Computed values

a free-standing (111) film of 5 cation layers cut from rhombohedral (R3) HfO2, indexed on a 5.1 × 5.1 × 5.1 Å cell, with 1 × (F⁻ added on the positive face and O replaced by F on the negative face) per 44 Å² cell
functional: r2SCAN+rVV10
remark: the same calculation in HSE06 missed its lab check; it may have no barrier to the lower form; only metastable; the k-mesh can miss a band edge
ionisation potential from the bulk valence band maximum at the positively polarised face: 7.95 eV
ionization energy (IE) from the bulk VBM at the face with negative polarization charge: 7.40 eV